Simulation summary

We ran GGA-PBE on the (001) facet of orthorhombic Mo<sub>2</sub>C (10.4 Å slab) and found that its average distance from each atom to its closest neighbor is 2.083 Å, its film thickness t from the outermost nuclear positions is 9.009 Å and its minimum atomic pair distance r<sub>min</sub> is 2.045 Å.

When a 2D form of ordered MoS<sub>1.5</sub>Se<sub>0.5</sub> (P2<sub>1</sub>/m, #11) (2-layer) is calculated with rev-vdW-DF2, the reciprocal of the direction-averaged inverse hole effective mass is 1.038 m_e.

We ran WC on the (110) facet of CoNi<sub>3</sub>B<sub>2</sub> (Fmm2, #42) (5.4 Å slab) and found that its electronic density of states near the Fermi level (within about 0.2 eV) is 0.929 states/eV per atom, its spin polarisation near the Fermi level is -26.75 % and its maximum local spin moment is 0.876 μ_B.

When neutral antisite Al on the B sublattice (site 1 of 2) in AlGaB<sub>2</sub>P<sub>4</sub> (P3m1, #156) (32-atom supercell, referenced to the pure elements) is calculated with GGA-PBEsol, the defect formation enthalpy ΔH<sub>f</sub> is -0.6 eV.

When In<sub>4</sub>AlGa<sub>3</sub>S<sub>4</sub>Se<sub>4</sub> (Pm, #6) is calculated with PBE+D3(BJ), the formation energy is -0.6 eV atom⁻¹.

When a neutral Sb vacancy defect (site 6 of 6) in GaAl<sub>5</sub>Sb<sub>6</sub> (Cm, #8) (36 atoms per supercell) is calculated with GGA-PBEsol (remark: doubtful), the total spin moment m<sub>s</sub> of the cell is 0.241 μ_B and the maximum local spin moment is 0.024 μ_B.

When the (100) facet of Ti<sub>2</sub>NiSn (Ama2, #40) (4.6 Å slab) is calculated with GGA-PBE, the WF is 4.2 eV.

When a 2D form of HfPtS<sub>2</sub>Se<sub>2</sub> (Pm, #6) (layer number N = 1) is calculated with rev-vdW-DF2, the formation energy is -0.8 eV atom⁻¹.